{"compound": "gas-phase ligand exchange Ti(N(CH3)2)3Cp + Zn(C2H5)2 → Ti(N(CH3)2)2(C2H5)Cp + Zn(N(CH3)2)(C2H5)", "method": "transition-state theory with Eckart tunneling on ωB97M-V//ωB97X-D3(BJ)", "remark": "not checked against measurements; part of the path wasn't followed, so the barrier may be higher", "log10 k_HPL at 100 °C (k in cm³/molecule/s)": -28.3, "log10 k_HPL at 200 °C (k in cm³/molecule/s)": -26.0, "log10 k_HPL at 300 °C (k in cm³/molecule/s)": -24.5, "log10 k_HPL at 400 °C (k in cm³/molecule/s)": -23.4}